Calculated properties

Formula	Case	Theory	Result
tetragonal P42/nmc Hf₀.₅Zr₀.₅O₂	clamped to the polar phase's (001) plane at -3% biaxial strain, in its own lowest orientation, one quasi-random Hf16Zr16O64 cell	r²SCAN+rVV10	mean Born effective charge of Hf 5.32 e; mean Born effective charge of Zr 5.41 e; mean Born effective charge of O -2.68 e
m-phase HfO₂ (P21/c), uncompensated V_O site fraction 4.69%	stress-free, Hf32O61 cell	r²SCAN+rVV10	mean Born effective charge of Hf 5.02 e; mean Born effective charge of O -2.63 e
polar o-phase of HfO₂ (Pca2₁)	(101) film at -2% biaxial strain	r²SCAN+rVV10	mean Born effective charge of Hf 5.20 e; mean Born effective charge of O -2.60 e
tetragonal P42/nmc phase of HfO₂ with 3.12% of the O sublattice left vacant without charge compensation	stress-free, Hf32O62 cell	r²SCAN+rVV10	mean Born effective charge of Hf 5.20 e; mean Born effective charge of O -2.68 e